We ran HSE06 on the (101) surface of Ga2Te5 (I4/m) (ending in Te over Ga, from the bulk band edges) and found that its conduction band minimum below the vacuum level is 3.99 eV.
We ran r²SCAN on a (101) slab of strontium titanate (SrTiO₃) (Imma) (outermost layer O, subsurface Ti₂O₂, from the bulk band edges) and found that its conduction band minimum below the vacuum level is 4.28 eV. As measured, SrTiO3 (Pm-3m) has an electron affinity of 3.9 eV.
We ran HSE06 on the BeGeAsP(010) surface (Cc) (outermost layer BeP, subsurface GeAs, from the bulk band edges) and found that its conduction band minimum below the vacuum level is 4.17 eV.
We ran r²SCAN on a (001) slab of ruarsite (RuAsS) (outermost layer As, subsurface S, from the bulk band edges) and found that its conduction band minimum below the vacuum level is 4.40 eV.
We ran r²SCAN on the AgGaSeS(101) surface (I2₁2₁2₁) (outermost layer Se, subsurface Ga, from the bulk band edges) and found that its conduction band minimum below the vacuum level is 4.66 eV.
When the CuGaAl₄Se₈(101) surface (P4̄2m) (outermost layer 2 Se, subsurface 2 Al, from the bulk band edges) is calculated with HSE06, the conduction band minimum below the vacuum level is 4.08 eV.
When the (0001) surface of Ba2MgC6O6N6 (R-3) (ending in Ba over C3O3N3, from the bulk band edges) is calculated with r²SCAN, the conduction band minimum below the vacuum level is 0.74 eV.
We ran HSE06 on the MgNb₂S₄(130) surface (Pnnm) (outermost layer S, subsurface S and 2 Nb, from the bulk band edges) and found that its conduction band minimum below the vacuum level is 3.91 eV.
We ran r2SCAN+rVV10 on the Sb₂F₇(010) surface (P2₁/m) (outermost layer F, subsurface Sb, from the bulk band edges) and found that its conduction band minimum below the vacuum level is 3.63 eV.
We ran r²SCAN on the Al₄GeO₈(201̄) surface (C2/m) (outermost layer O, subsurface Al, from the bulk band edges) and found that its conduction band minimum below the vacuum level is 4.56 eV.
When the (010) surface of Ca2AlTaO6 (P21/c) (ending in 2 O over Ca, from the bulk band edges) is calculated with r²SCAN, the conduction band minimum below the vacuum level is 2.41 eV.
We ran HSE06 on the (010) surface of MnTaO4 (P2/c) (ending in 2 O over Mn, from the bulk band edges) and found that its conduction band minimum below the vacuum level is 4.80 eV.
We ran HSE06 on the AgCuIn₂Se₄(101) surface (I4̄) (outermost layer Se, subsurface In, Se and In, from the bulk band edges) and found that its conduction band minimum below the vacuum level is 5.00 eV.
We ran r2SCAN+U on the BiCo₂BP₂O₁₀(011) surface (P2₁/m) (outermost layer O, subsurface O, O and P, from the bulk band edges) and found that its conduction band minimum below the vacuum level is 4.63 eV.
When the TlCuHfS₃(011) surface (Cmcm) (outermost layer Cu, subsurface S, from the bulk band edges) is calculated with r²SCAN, the conduction band minimum below the vacuum level is 4.11 eV.
We ran HSE06 on the (11-20) surface of wurtzite CdSe (P63mc) (ending in CdSe over CdSe, from the bulk band edges) and found that its conduction band minimum below the vacuum level is 4.65 eV. In the lab, CdSe (P63mc) shows an electron affinity of 4.95 eV (approximate value).